First-principles data

When an Ag substitutional on Sr in strontium dialuminate (C2/c, No. 15) (1 in 4) is calculated with DFT (PBEsol), the net spin moment of the cell is 1 μB and the largest spin moment on one atom is 0.435 μB.

We ran EAM (force field) on the (100) surface plane of Cu3Ag (P4/nmm, No. 129) (6.8 Å film) and found that its surface energy is 1.28 J/m².

When a N substitutional on C in MnLa2MgC (P4/mmm, No. 123) (1 in 6) is calculated with MACE-MPA-0 (machine-learned potential), the substitution energy is -2.03 eV.

When a (100) film of IrNi3B2 (about 11 Å thick ({111} on the underlying cubic axes), with Pd for the outermost Ir) is calculated with DFT-LDA, the density of states within about 0.2 eV of the Fermi level is 0.419 states/eV per atom.

We ran DFT (PBEsol) on the (010) surface of Rb2TiBr4I2 (C2/m) (11.2 Å film) and found that its ionization potential is 6.02 eV.

We ran r2SCAN meta-GGA on a Sn substitutional on Si in barium metasilicate (P2_12_12_1, No. 19) (1 in 8) and found that its substitution energy is 5.28 eV.

We ran r2SCAN+SOC on the (010) surface of PtPdIn (C2/m) (8.2 Å film) (remark: doubtful: it includes the strain energy of another functional's geometry) and found that its surface energy is 1.45 J/m².

We ran optB88-vdW on the (010) surface of PdPt3Ge2 (Pmc21) (15.2 Å film) and found that its work function is 4.97 eV.

When dizirconium carbide (R-3m, No. 166) is calculated with SevenNet-l3i5 (machine-learned potential), the energy of formation is -0.68 eV per atom.

When a neutral Ga vacancy (next to 4 P) in Ga3Al3P4As2 (Pm) (24-atom cell) is calculated with DFT-LDA, the calculated widest gap near the Fermi level is 1.082 eV and the calculated gap between filled and empty levels is 0.000 eV.

We ran r2SCAN+D3(BJ) on a Te substitutional on S (site 2 of 8) in Sn2VMoS8 (P3m1, No. 156) (1 in 32) and found that its density of states within about 0.4 eV of the Fermi level is 0.173 states/eV per atom, its net spin moment of the cell is 4.3 μB and its largest spin moment on one atom is 1.195 μB.

We ran DFT (PBEsol) on SnNi2Y2 (P4/mbm, No. 127) and found that its energy of formation is -0.63 eV per atom.